Compound & Space group & Case & Functional & Remark & Result \\
\hline
V2WSi2 & P4/mbm & (100) surface, 16.1 Å thick & DFT (r2SCAN) & - & surface energy 2.5 J m⁻² \\
ZrVO4F & C2/m & - & DFT (PBEsol) & doubtful & directional harmonic mean hole mass ⟨1/m_h*⟩⁻¹ 4.956 m_e \\
MnIr5 & - & (010) film, ~11 Å thick & DFT (LDA) & - & electron work function 5.7 eV \\
Ta2CrS5Se & Cm & substitutional phosphorus impurity at the selenium site, sublattice concentration 1/4 & rVV10 & doubtful & density of states within about 0.4 eV of the Fermi energy 0.418 states/eV per atom; spin polarization near E_F -33.00 %; net μ_spin per cell 2.992 μB; highest spin moment of any atom 1.871 μB \\